Calculated properties

Within r²SCAN + T-matrix and Boltzmann transport, a Sb_Si center in 3C-SiC [F-43m] (charge state +1, free-carrier scattering neglected) (remark: this method missed its lab check on dopants that give free carriers; the defect's scattering is probably a little low; may not be converged in the phonon mesh) is found to have a lattice thermal conductivity κL (300 K, 1e17 defects/cm³) of 501 W/m·K, a lattice thermal conductivity (LTC) with 1 × 10^18 defects/cm^3 at room temperature of 473 W/m·K, a lattice thermal conductivity κl (300 K, 1e19 defects/cm³) of 378 W/m·K and a lattice thermal conductivity (LTC) with 1 × 10^20 defects/cm^3 at room temperature of 208 W/m·K.
Within HSE06 (partly with r²SCAN force constants) + T-matrix and Boltzmann transport, Si on Al's site in alpha-Al2O3 [R-3c] (charge +1, no free-carrier scattering, 1e20 defects/cm³, averaged over directions) (remark: the same calculation in r2SCAN missed its lab check on dopants that give free carriers; the defect's scattering is probably a little low) is found to have a lattice thermal conductivity κL at room temperature for a boundary mean free path of 20 nm of 12.3 W/m·K, a lattice thermal conductivity κL at room temperature for a boundary mean free path of 100 nm of 20.6 W/m·K and a lattice thermal conductivity κL at room temperature for a boundary mean free path of 1000 nm of 30.5 W/m·K.